Simulation summary

Compound & System & Method & Remark & Transition-state Si–C bond length for the bond being broken [Å] & TS imaginary mode frequency with a frozen slab (absolute value) [1/cm] & q$_{Bader}$(ads) at the TS [e] & ZPE difference between transition state and initial state [eV] \\
\hline
SiH(CH$_{3}$)$_{3}$* dissociation into SiH(CH$_{3}$)$_{2}$* and CH$_{3}$* on Mo(110) with 4.5 preadsorbed N(CH$_{3}$)$_{2}$ per nm² & simulation cell of 1.12 nm² in the surface plane & rev-vdW-DF2 & the layer rearranges into a higher form than its reference, and a lower one may exist; the barrier may be too low, as DFT didn't follow the whole path & 2.65 & 278 & -0.37 & -0.12 \\
reaction Si(CH3)3(OCH(CH2N(CH3)2)(CH3))* → Si(CH3)2(OCH(CH2N(CH3)2)(CH3))* + CH3* on Ni(111) & - & rev-vdW-DF2 & - & 2.07 & 181 & 0.04 & -0.05 \\
adsorbed cyclo[CH(SiI$_{3}$)CHCHCHCH] → adsorbed cyclopentadienyl + adsorbed SiI$_{3}$ on NiSi(010), Ni/Si-terminated, axes b < a < c & - & rev-vdW-DF2 & - & 2.63 & 66 & -1.40 & -0.05 \\